DFT results

Formula, System, Functional, Remark, Result
the reaction NH2* + O* → NH* + OH* on Ir(111), -, harmonic transition-state theory on RPBE//rev-vdW-DF2, -, "base-10 logarithm of the per-site forward rate constant in s⁻¹ at 200 °C and unit coverages 2.9; base-10 logarithm of the per-site forward rate constant in s⁻¹ at 300 °C and unit coverages 4.7; base-10 logarithm of the per-site forward rate constant in s⁻¹ at 400 °C and unit coverages 5.9; log10 of the site-normalized backward rate constant in s⁻¹ at unit coverages, 300 °C 4.6"
"Si(111), with one H on each top Si atom", "band of the torsion of CH3 bonded to N (mixed with the torsion of CH3 bonded to C; Hf-N stretch of N bonded to two C and Hf; one mode per cell) at the reacting site after the step Si-H* + Hf(NEtMe)4 → Si-Hf(NEtMe)3* + HNEtMe, 1.2 nm² cell", r2SCAN+rVV10, the product may have lower forms, proportion of the band due to the named motion 40 %
vapor-phase ligand metathesis of AlH(CH₃)₂ with Al(C₂H₅)₃ giving Al(C₂H₅)(CH₃)₂ and AlH(C₂H₅)₂, -, collision theory for hard spheres 5 Å across, "not checked against measurements; no saddle was found, and the real rate may be far lower", decadic logarithm of an upper limit on the reaction rate constant in cm³ per molecule per second at 100 °C in the high-pressure limit -9.5; decadic logarithm of an upper limit on the reaction rate constant in cm³ per molecule per second at 200 °C in the high-pressure limit -9.5; decadic logarithm of an upper limit on the reaction rate constant in cm³ per molecule per second at 300 °C in the high-pressure limit -9.4; decadic logarithm of an upper limit on the reaction rate constant in cm³ per molecule per second at 400 °C in the high-pressure limit -9.4
β-Si₃N₄(0001) with surface group densities of 6.0 nm⁻² (OH) and 6.0 nm⁻² (NH), "reaction O-H* + Hf(OiPr)4 → O-Hf(OiPr)3* + iPrOH (Hf(OiPr)4 = tetraisopropoxohafnium), in-plane cell area 1.50 nm²", rev-vdW-DF2//r2SCAN+rVV10, r2SCAN+rVV10 missed its lab check on barriers; the slab has a lower form, activation barrier relative to the adsorbed state 0.38 eV; energy of the transition state with respect to the separated reactants -1.03 eV
surface reaction CH₂NH₂_ads → CH₂_ads + NH₂_ads at the Al/Sc-terminated (111) surface of Al₃Sc, -, harmonic transition-state theory on RPBE//rev-vdW-DF2, -, "log10 of the rate constant of the forward reaction in s⁻¹ at 200 °C 1.1; log10 of the rate constant of the forward reaction in s⁻¹ at 300 °C 3.2; log10 of the rate constant of the forward reaction in s⁻¹ at 400 °C 4.7; log10 of the site-normalized backward rate constant in s⁻¹ at unit coverages, 300 °C -5.4"
gaseous Sn(NH2NH)Cl3, -, ωB97X-D3(BJ), -, μ_tot 3.81 D
gaseous HfH2Cl, name: chlorodihydridohafnium, binary-encounter-Bethe (BEB) theory on Hartree-Fock orbitals with an ωB97M-V threshold, not checked against measurements; Hartree-Fock's electronic state may differ from DFT's, maximum total electron ionization cross section σ_max 8.77 Å²; electron energy E_max at peak ionization cross section 63 eV
gas-phase dissociative ionization e⁻ + NbO(OMe)3 → NbO(OMe)2⁺ + OCH3 + 2 e⁻, -, r2SCAN-D4//ωB97X-D3(BJ), not checked against measurements, thermochemical reaction threshold ΔE(0 K) 11.48 eV
bare TiN(100) versus amorphous Al2O3 with 7.2 OH per nm², "initial uptake of WOCl4 with no inhibitor, precursor at 10 Pa", transition-state theory on r2SCAN+rVV10 (no better than guessing on published processes), "this method missed its lab check on sticking probabilities; first steps on ideal surfaces, not a film's selectivity; one patch of a glass that a learned potential made; the slab has a lower form; this approach missed its lab check on selectivity; uptake on Al2O3 may be too high; uptake on TiN(100) may be too high", "log10 of the uptake rate ratio, TiN(100) versus Al₂O₃, 250 °C 0.0; log10 of the uptake rate ratio, TiN(100) versus Al₂O₃, 400 °C 0.0; log10 of the uptake rate ratio, TiN(100) versus Al₂O₃, 550 °C 0.0"
amorphous SiO₂ with an areal OH density of 4.1 groups/nm², "reaction O-H* + (O)2Sn(NMe2)2* → (O)3Sn(NMe2)* + HNMe2 (later ligand exchange; following O-H* + Sn(NMe2)4 → O-Sn(NMe2)3* + HNMe2 and then O-H* + O-Sn(NMe2)3* → (O)2Sn(NMe2)2* + HNMe2; the grafted Sn is bonded to two O of the surface), in-plane supercell area 1.45 nm²", HSE06-D3(BJ)//r2SCAN+rVV10, not checked against measurements; may be largely strain; one patch of a glass that a learned potential made, "E_rxn to fully separated products 0.65 eV; ΔE(ads. products), pre-desorption reaction energy -0.75 eV; desorption energy of the gaseous product 1.40 eV"
bare W(110), "reaction Mo(NtBu)2(NMe2)2 → Mo(NtBu)2(NMe2)* + NMe2* (Mo(NtBu)2(NMe2)2 = bis(tert-butylimido)bis(dimethylamido)molybdenum) at a full inhibitor layer of aniline (bound by aniline → C6H6N* + ½ H2; 2.0 per nm²), 1.48 nm² cell", r2SCAN+rVV10, not checked against measurements, energy of the adsorbed products relative to the separated reactants -0.39 eV
the gas-phase dissociative electron attachment e⁻ + IrOF → IrF⁻ + O, -, ωB97M-V//ωB97X-D3(BJ), not checked against measurements, thermochemical reaction threshold ΔE(0 K) 3.89 eV
surface reaction NH₃(a) → NH₂(a) + H(a) on the Si termination of hexagonal MoSi₂(101̄1), -, harmonic transition-state theory on rev-vdW-DF2, this method missed its lab check on barriers, "log10 of the rate constant of the forward reaction in s⁻¹ at 200 °C 5.1; log10 of the rate constant of the forward reaction in s⁻¹ at 300 °C 6.4; log10 of the rate constant of the forward reaction in s⁻¹ at 400 °C 7.4; log10 of the site-normalized backward rate constant in s⁻¹ at unit coverages, 300 °C -0.4; base-10 logarithm of the reactive sticking coefficient at 300 °C -2.0"
δ-titanium nitride, "Ti-vacancy-assisted migration of Ti-site Nb, path: the lowest for long-range travel", RPBE, not checked against measurements, "migration energy 4.33 eV; volume of migration, defined as +∂Em/∂p 7.2 Å^3; minimum ∂Em/∂ε_biax over orientations, (001) plane, tensile strain positive -324 meV/%; rate of change of the diffusion barrier with equibiaxial tensile strain in the (001) plane, highest value over orientations -109 meV/%; minimum strain derivative of the migration barrier over orientations, uniaxial stress along [100] (tensile strain positive) -132 meV/%; maximum strain derivative of the migration barrier over orientations, uniaxial stress along [100] (tensile strain positive) 43 meV/%"
"amorphous mixed oxide of indium, gallium and zinc in the atomic proportions 4:1:1", "In atom (with a share of the trapped electrons; neighbours O at 2.10, 2.11, 2.11, 2.15 and 2.53 Å; nearest metal In at 2.88 Å; 6.21 Å from the defect) at interstitial H (charge -1; as a hydroxyl; nearest metals Zn at 2.2 Å, In at 2.4 Å, In at 2.6 Å, Ga at 2.7 Å and Zn at 3.2 Å)", HSE06 ΔSCF on r2SCAN geometries, "not checked against measurements; a learned potential made the glass; the structure isn't a minimum in HSE06; metals trap two of the electrons, and in HSE06 such forms are almost never as stable as charge +1; includes a lasting rearrangement of the glass; without the cell's charged background, about 0.2 eV higher per unit of positive charge", "In 3d chemical shift in binding energy, referenced to the average of all In sites in the defect-free film -0.38 eV"
bare Ge(100) with tilted surface dimers in a p(2×2) arrangement, "etch step CCl4(g) → CCl3 (on 1 Ge) + Cl (on 1 Ge) (CCl4 breaking its C-Cl bond), 1.28 nm² slab cell", rev-vdW-DF2//r2SCAN+rVV10, not checked against measurements, Ea from the adsorbed state 0.11 eV; ETS − E_separated reactants -0.30 eV; reverse activation energy 2.22 eV; overall barrier (largest rise from any state to a later one) 0.11 eV
O at an interstitial site in amorphous In-Ga-Zn oxide (In:Ga:Zn = 1:1:2 at. ratio), "at a site where it rests at charge 0 as a peroxide ion, with O bonded to Ga at 2.14 Å, Zn at 2.16 Å, In at 2.22 Å, and O bonded to Ga at 1.91 Å, Zn at 2.10 Å, Zn at 2.11 Å", HSE, "a learned potential made the glass; not checked against measurements, and a related check on crystals missed; one site in one model", (−2/0) defect level above the top of the valence band 1.53 eV
"SiN* + * → N* + Si* on Ru(101̄5), with * a surface site", -, r2SCAN+rVV10//rev-vdW-DF2, the same calculation in rev-vdW-DF2 missed its lab check, activation energy (Ea) relative to the adsorbed reactant state 0.88 eV
interstitial H in amorphous In-Ga oxide (In:Ga = 1:2), 180-atom sample no. 7, HSE06 + transition-state theory with r2SCAN prefactors, "a learned potential made the glass; the activation energy is too high, to judge by measurements", "log10(D [cm²/s]) (q = +1, T = 100 °C) -19.0; log10(D [cm²/s]) (q = +1, T = 200 °C) -15.4; log10(D [cm²/s]) (q = +1, T = 300 °C) -13.0; log10(D [cm²/s]) (q = +1, T = 400 °C) -11.4"
interstitial O at the coincidence interface of RhAl(110) with O-terminated α-quartz SiO2(0001), "energetically preferred site, 1.25 nm² of interface per solute atom, 10:6 surface cells matched at 0°, mismatch strain of 0.9% and -1.1% taken up by SiO₂", r²SCAN, "an idealized interface, with no sites tried inside the SiO2; the partner has distorted", nearest Al neighbor distance of the O solute 1.77 angstrom; nearest Rh neighbor distance of the O solute 2.25 angstrom; q_Bader of the O solute -1.49 e; volume of the Voronoi polyhedron around the O solute 13.1 Å^3
wurtzite AlN with 8.33% Be and 8.33% Ge on the cation sublattice, "fully relaxed, single Al₄₀Be₄Ge₄N₄₈ SQS", r2SCAN+rVV10, this method missed its lab check, electromechanical coupling factor kt² 5.7 %
gaseous NbI4, name: niobium tetraiodide, binary-encounter-Bethe (BEB) theory on Hartree-Fock orbitals with an ωB97M-V threshold, not checked against measurements; its ionization threshold is unsure; Hartree-Fock's electronic state may differ from DFT's, total electron impact ionisation cross-section at 50 eV 24.0 Å²; total electron impact ionisation cross-section at 70 eV 23.8 Å²; total electron impact ionisation cross-section at 100 eV 21.8 Å²; total electron impact ionisation cross-section at 200 eV 16.0 Å²; total electron impact ionisation cross-section at 500 eV 8.86 Å²; total electron impact ionisation cross-section at 1000 eV 5.24 Å²
4-atom Bi cluster on the Mo(110) surface, energetically best arrangement flat on the substrate, r2SCAN+rVV10, -, d_min(Bi-Bi) in the cluster 3.24 angstrom; minimum distance to surface Mo atoms 2.75 angstrom; net Bader charge of the cluster -0.73 e; Hirshfeld-partitioned net spin moment on the supported cluster 0.0 μB; energy to detach the cluster from the support with its shape held frozen (positive if bound) 13.15 eV
wurtzite GaN with 12.5% Li and 25% Ti on the cation sublattice, "fully relaxed, single Ga₃₀Ti₁₂Li₆N₄₈ SQS", HSE, not checked against measurements; functionals disagree widely, electromechanical coupling factor kt² 2.4 %
gas-phase reaction Ni(CO)3(PH3) → Ni(CO)3 + PH3, -, ωB97M(2)//PBE0-D3(BJ), this method missed its lab check, bond dissociation energy at 298 K (as an enthalpy) 135.7 kJ/mol
amorphous HfO₂/amorphous SiO₂ stack sandwiched between TiN(001) electrodes with 1.7 additional oxygen atoms/nm², O atom (bonded to 1 Al at 1.86 Å and 2 Hf at 2.07 to 2.09 Å; bonded to the added Al; 1.9 Å into the amorphous HfO2 from the electrode's outer plane) at Al on Ti's site (in the electrode's outer plane against the amorphous HfO2) in a stack, PBEsol ΔSCF on r2SCAN geometries, atoms' shifts narrowly missed their lab check; one small model of the interface; the shift's zero is unsure by a few tenths of an eV, "ΔEB(O 1s) relative to the mean EB 3 to 5.5 Å from the metal in amorphous HfO₂ without the defect -0.56 eV; O 1s core-level shift in the initial-state approximation, referenced to the average over sites 3–5.5 Å from the metal in defect-free a-HfO₂ -0.56 eV; total minus initial-state O 1s binding-energy shift, both referenced to the average 3–5.5 Å from the metal in amorphous HfO₂ without the defect 0.00 eV"
amorphous InGaZnO₄ (a-InGaZnO₄), "O atom (bonded to 1 Ga and 2 Zn; 3.82 Å from the defect) at interstitial H (charge +1; as a hydroxyl; nearest metals Zn at 2.3 Å, Zn at 2.6 Å, Zn at 2.6 Å, Zn at 2.7 Å and Ga at 2.8 Å)", LAK on r2SCAN geometries, such values missed their lab check; a learned potential made the glass, ¹⁷O C_Q 4.75 MHz
reaction NiCp2* → Ni(Cp)* + (Cp)* on Ni/Si-terminated NiSi(111) precovered with 1.9 (Cp) per nm², slab cell with a surface area of 1.54 nm², rev-vdW-DF2, this method missed its lab check on clean surfaces' barriers; any barrier to entering the layer is left out; DFT didn't follow the whole path, transition-state energy referenced to the vapor-phase reactant -0.15 eV
gas-phase reaction As(OH)₂⁻ → As(OH)⁻ + OH, -, ωB97M-V//ωB97X-D3(BJ), not checked against measurements, dissociation energy (T = 0 K) 3.52 eV
the gas-phase reaction Cu(NEt2) → CuH + EtN=CHMe, -, PBE0-D3(BJ), -, "magnitude of the imaginary frequency at the transition state 975 cm^-1; interatomic distance between carbon and hydrogen in the transition state, for the bond that breaks 1.505 angstrom; interatomic distance between copper and nitrogen in the transition state, for the bond that breaks 1.970 angstrom; r‡(Cu···H), forming 1.631 angstrom"
dissociation of aqueous [RuF(H₂O)₅]²⁺ into [RuF(OH)(H₂O)₄]⁺ and H⁺, -, ωB97M-V/SMD//B3LYP-D4 with 12 explicit outer waters, this method missed its lab check; the method's mean absolute error on like measurements is 1.6 log units, ionisation constant pKa at 25 °C 3.4; standard reaction free energy ΔG° at 25 °C 19.6 kJ/mol
"H₂S adsorption complex on OH-covered amorphous HfO₂, with 6.7 OH groups/nm²", "adsorbed without dissociation, 0.84/nm²", r2SCAN+rVV10, "one small patch, and a learned potential made the glass", d_min(S_ads-Hf_surf) 3.04 angstrom; largest adsorption-induced change in S-H bond length 0.012 angstrom